Computed values

Crystal	Space group	Functional	Remark	Energy of mixing from LaAu2Zn2 and LaAu2Cd2 in the I4/mmm structure [meV/atom]
ordered LaAu2Zn1.5Cd0.5	C222	OFR2	doubtful: it includes the strain energy of another functional's geometry	9.418